DFT results

[r2SCAN] CrNi8 [I4/mmm, #139]: shear modulus = 105 GPa, Young's modulus = 267 GPa, Poisson ratio = 0.27, density = 8.96 g/cc, bulk modulus = 198 GPa, universal anisotropy index (5G_V/GR + KV/KR − 6) = 1.0
[r2SCAN] BiF4 [I4_1/amd, #141]: shear modulus = 22.4 GPa, Young's modulus = 59.0 GPa, Poisson ratio = 0.32, density = 6.64 g/cc, bulk modulus = 38.7 GPa, universal anisotropy index (5G_V/GR + KV/KR − 6) = 3.1